Simulation summary

compound; space group; method; remark; θ_D^el [K]
Ga2In4N3As3; Pmm2; PET-OMAD-S (machine-learned potential); -; 293.8
NaLiSeO4; I-4; LDA; doubtful: it relaxed to a cell whose proportions differ from the given one's by over 8%; 189.7
SrIrZn; P-6m2, No. 187; GGA-PBEsol; -; 222.9
Rb2AsBr5; I4mm, No. 107; BLYP; -; 100.9
PtAu; R-3m, No. 166; GGA-PBEsol; -; 220.7
YAuAgAl; F-43m, No. 216; GGA-PBEsol; -; 152.6
chalcopyrite zinc silicon nitride; -; PBEsol+U; -; 762.2
Sc2InN3; Immm, No. 71; GGA-PBEsol; -; 678.9